DFT results

SrTcF6 [R-3m, #166] / r2SCAN meta-GGA / number of 4d electrons per technetium atom in filled states 4.5 / barycentre of the filled part of the Tc 4d band referenced to the valence band edge Ev -3.32 eV / number of 2p electrons per fluorine atom in filled states 5.6 / barycentre of the filled part of the F 2p band referenced to the valence band edge Ev -4.15 eV
ZrTa2Ru3 [P4/mmm, #123] / r2SCAN meta-GGA / shear modulus of elasticity 78.2 GPa / Young's modulus 209 GPa / Poisson's ratio (μ) 0.34 / D_calc 12.8 g/cm³ / bulk modulus B 209 GPa / AU 0.41
C17H19NO3 [P21] / HSE06 hybrid DFT / calculated band-gap energy 3.1 eV
CrFeB [Ima2, #46] / r2SCAN meta-GGA / shear modulus of elasticity 169 GPa / Young's modulus 400 GPa / Poisson's ratio (μ) 0.18 / D_calc 7.17 g/cm³ / bulk modulus B 211 GPa / AU 0.10
Pt5PbSi [P4/mmm, #123] / r2SCAN meta-GGA / reflectance (λ = 450 nm) 63 % / reflectance (λ = 550 nm) 62 % / reflectance (λ = 633 nm) 63 % / reflectance (λ = 650 nm) 64 %
RbKTl2Te2 [P-3m1, #164] / r2SCAN+rVV10 / electron effective mass m* 0.48 m0
V2GaN [R-3m] / r2SCAN meta-GGA / lightness in the CIE L*a*b* color space 77 / colour parameter a* 5 / yellowness (b*) 2 / C*ab 6
Rb2TcBr2Cl4 [I4/mmm, #139] / r2SCAN+rVV10 / average QTAIM atomic volume of Rb 27.1 Å^3 / average QTAIM atomic volume of Tc 12.7 Å^3 / average QTAIM atomic volume of Br 34.2 Å^3 / average QTAIM atomic volume of Cl 29.8 Å^3
Rb2BiCu3F12 [C2/m, #12] / r2SCAN+U / magnetic moment per atom 0.0 Bohr magnetons per atom
La3CuZn2 [Cmmm, #65] / r2SCAN meta-GGA / ε2 at 3 eV excluding the intraband (Drude) term 8.1 / ε2 at 5 eV excluding the intraband (Drude) term 6.6
La3Pt5Si [Imma, #74] / r2SCAN meta-GGA / volume-normalised absorption cross-section of a small spherical particle in water over 400–700 nm 15 μm²/μm³ / volume-normalised absorption cross-section of a small spherical particle in water over 700–1350 nm 5.2 μm²/μm³
Ba8Au5Ge [I-4, #82] / r2SCAN meta-GGA / calculated band gap with SOC 0.00 eV
Ti4O3N [Pm-3m, #221] / r2SCAN meta-GGA / formation enthalpy -2.4 eV/atom
K4Tl3MnO8 [C2/m, #12] / r2SCAN meta-GGA / Vzz(Mn) 1.82 ×10²¹ V/m² / EFG asymmetry parameter η at the Mn site 0.39 / magnitude of the Mn quadrupole coupling constant 14.5 MHz / highest zero-field quadrupole resonance frequency of the Mn nuclei 4.24 MHz
ScZnIn2 [Ama2, #40] / r2SCAN meta-GGA / lightness in the CIE L*a*b* color space 84 / colour parameter a* -2 / yellowness (b*) 8 / C*ab 8
TmZn3 [Pnma, #62] / r2SCAN meta-GGA / second-order elastic constant C44 48.4 GPa / second-order elastic constant C55 53.2 GPa / second-order elastic constant C66 67.9 GPa